DFT results

formula & symmetry & system & functional & remark & electron effective mass [m_e] & observed \\
\hline
BaLiTeF & P4/nmm & - & PBE+D3(BJ) & - & 0.49 & - \\
baddeleyite-type hafnia & - & ε = -3% along [001], all other strain components zero & optB88-vdW & - & 1.38 & - \\
GeO$_{6}$PbTi$_{2}$ & P4/mmm & P = 20 GPa & PBEsol & doubtful & 0.58 & - \\
ordered W$_{0.5}$Mo$_{0.5}$SeTe & P3m1 & (0001) in-plane biaxial strain of -1.5%, no out-of-plane cell relaxation & r²SCAN+rVV10 & doubtful: the k-points may have missed a band edge, or a crossing of bands & 0.43 & - \\
cinnabar (mercuric sulfide) & P3$_{2}$21 & (10-10) in-plane biaxial strain of -2.25%, no out-of-plane cell relaxation & PBE+D3(BJ) & - & 0.67 & unstrained HgS (zinc blende, F-43m): electron mass = 0.05 m_e \\
gamma-silicon nitride & Fd-3m & under biaxial strain of +2.4% in the (001) plane & PBE & - & 0.38 & Si3N4 (amorphous): electron mass = 0.5 m_e (film, approximate value) \\
NbO$_{6}$ScSr$_{2}$ & P4/mmm & - & PBEsol & doubtful & 0.42 & - \\
Cu$_{3}$LiO$_{2}$ & R-3m & - & PBEsol & doubtful & 1.10 & - \\